Simulation summary

| Crystal | System | Theory | Remark | Result |
|---|---|---|---|---|
| Cl/Ge(001)-(2×1) | reaction SiH2(g) + Cl* → SiH2Cl* (insertion in a surface bond) at a surface Ge atom, in-plane supercell area 2.56 nm² | r²SCAN+rVV10 | not checked against measurements; a barrierless path may exist; a lower path may exist; a structure isn't fully relaxed; other bonds change too | apparent activation energy (TS relative to the separated reactants) -1.00 eV |
| hydroxylated wurtzite ZnO (10-10) with terminal OH, bridging OH and H2O densities of 3.0, 3.0 and 3.0 nm⁻² respectively | reaction O-H* + InMe3 → O-InMe2* + CH4 (first ligand exchange), in-plane supercell area 1.34 nm² | rev-vdW-DF2//r²SCAN+rVV10 | r2SCAN+rVV10 missed its lab check on barriers | apparent activation energy (TS relative to the separated reactants) -0.24 eV; energy barrier of the reverse surface reaction, from adsorbed products 1.85 eV |
| Si22C22O33H66 model of organosilicate glass (SiCOH) with a methyl-to-silicon ratio of 1 | reaction Si-CH3 + HBr → Si-Br + CH4 of one molecule with one Si-CH3 bond, one bond chosen as typical, d = 1.84 Å, attacked Si: O 1.62/1.63/1.63 Å, C 1.84 Å, leaving C: 3 H + 1 Si, at 111/111/111° to the bond | rev-vdW-DF2 on r²SCAN+rVV10 geometries | barely checked against measurements; the glass is a bond-switching model; probably about 0.2 eV too low, to judge by coupled cluster on molecules | transition-state energy relative to the gas-phase molecule and pristine glass 1.55 eV; activation energy Ea from the lowest-energy pre-reaction state at the bond 1.66 eV |
| monoclinic ZrO2(-111), hydroxylated with 2.3 nm⁻² terminal OH, 2.3 nm⁻² bridging OH and 2.3 nm⁻² H2O | reaction O-H* + AlMe2(OiPr) → O-AlMe(OiPr)* + CH4 (first ligand exchange), in-plane supercell area 1.33 nm² | RPBE//r²SCAN+rVV10 | r2SCAN+rVV10 missed its lab check on barriers | apparent activation energy (TS relative to the separated reactants) 0.20 eV; energy barrier of the reverse surface reaction, from adsorbed products 2.47 eV |